When Cs2Cu5Se4 [Cmcm] (r2SCAN structure, axes a < c < b) is calculated with r²SCAN + SOC, the ballistic conductance per area (across the (001) plane) is 0.0541 ×10¹⁵ S/m², the ballistic conductance per area (across the (100) plane) is 0.269 ×10¹⁵ S/m², the ballistic conductance per area (across the (010) plane) is 0.0257 ×10¹⁵ S/m², the ballistic conductance per area (across the (110) plane) is 0.263 ×10¹⁵ S/m², the ballistic conductance per area (across the (101) plane) is 0.259 ×10¹⁵ S/m² and the ballistic conductance per area (across the (011) plane) is 0.0486 ×10¹⁵ S/m².
When Mo(CO)6 adsorbed on a full inhibitor layer of bis(dimethylamino)dimethylsilane (bound by SiMe2(NMe2)2 + H* → SiC4H12N* + C2H7N; 2.1 per nm²), less one molecule per cell, on amorphous SiO2 with 4.1 OH/nm² (A = 1.45 nm² per cell) is calculated with transition-state theory on r²SCAN+rVV10 (remark: not checked against measurements; one patch of a glass that a learned potential made; the reference layer relaxed to a lower form; the slab has a lower form; with estimated vibrations), the Arrhenius activation energy of molecular desorption (250 °C) is 0.48 eV, the log10 of the prefactor of molecular desorption in s⁻¹ (250 °C) is 16.4, the log10 of the rate constant of molecular desorption in s⁻¹ (150 °C) is 10.7, the log10 of the rate constant of molecular desorption in s⁻¹ (250 °C) is 11.8 and the log10 of the rate constant of molecular desorption in s⁻¹ (350 °C) is 12.5.